Calculated properties

* Nb3WMo2Co7 (space group R3m): PBEsol (remark: doubtful: the average over energy may be far from the value at the Fermi level itself, and can even change the other way) N(E) within ~0.4 eV of E_F 1.240 states/eV per atom
* C54-titanium disilicide: r2SCAN N(E) within ~0.4 eV of E_F 0.347 states/eV per atom
* BaCa3Sn2Sb4 (space group C2): HSE06 N(E) within ~0.4 eV of E_F 0.292 states/eV per atom
* Mo7V2 (space group P-3m1), neutral vanadium vacancy (Vac_V), 36-atom supercell: r²SCAN+rVV10+SOC N(E) within ~0.4 eV of E_F 0.636 states/eV per atom
* Zr5BN4 (space group I4/m), Ti substituting for Zr (TiZr) (next to 1 B and 5 N), on 1 of 15 sublattice sites: optB88-vdW N(E) within ~0.4 eV of E_F 0.297 states/eV per atom
* Cu2Au10Ca (space group P-1), neutral Cu-on-Au antisite defect (CuAu) (10-fold site), 26-atom supercell: HSE06 N(E) within ~0.4 eV of E_F 0.227 states/eV per atom
* WNb5CN5 (space group Cm): r²SCAN+SOC N(E) within ~0.4 eV of E_F 0.203 states/eV per atom
* Pd2FeSe2 (space group Ibam): PBEsol N(E) within ~0.4 eV of E_F 0.548 states/eV per atom, spin polarization around the Fermi energy -3.05 %
* TiTaWRu (space group P4mm): r2SCAN N(E) within ~0.4 eV of E_F 0.538 states/eV per atom
* ZnSc4S2 (space group P21/m), P substituting for S (PS), on 1 of 8 sublattice sites: HSE06 N(E) within ~0.4 eV of E_F 0.462 states/eV per atom
* Ni5Mn2Si (space group Pbam): PBEsol N(E) within ~0.4 eV of E_F 0.617 states/eV per atom, spin polarization around the Fermi energy -15.15 %, largest atomic spin magnetic moment 3.285 Bohr magnetons
* Mg9Ca2Sr (space group R-3m), Eu substituting for Ca (EuCa), on 1 of 8 sublattice sites: PBEsol N(E) within ~0.4 eV of E_F 0.743 states/eV per atom, spin polarization around the Fermi energy 15.43 %, total magnetization of the cell 7.486 Bohr magnetons, largest atomic spin magnetic moment 6.987 Bohr magnetons
* Fe3Co4NiB4 (space group Amm2), Al substituting for Co (next to 4 B, 2 Co and 9 Fe), 1 in 12: r2SCAN N(E) within ~0.4 eV of E_F 0.577 states/eV per atom, spin polarization around the Fermi energy -53.89 %, total magnetization of the cell 34.98 Bohr magnetons, largest atomic spin magnetic moment 2.487 Bohr magnetons
* Al5MoTi2 (space group P4/mmm), neutral Ti-on-Al antisite defect (TiAl) (next to 8 Al and 4 Mo), 32-atom supercell: TM N(E) within ~0.4 eV of E_F 0.689 states/eV per atom
* WIrO5 (space group Amm2), N substituting for O (NO) (next to 2 W), 10% N substitution: r2SCAN N(E) within ~0.4 eV of E_F 0.193 states/eV per atom
* Ni3CoTi8 (space group C2/m): HSE06 (remark: doubtful: a missing or small moment may come from starting with too little spin, or none) N(E) within ~0.4 eV of E_F 0.563 states/eV per atom, Ti2Co–Ti2Ni mixing energy (I4/mmm endmembers as reference) 61.25 meV atom⁻¹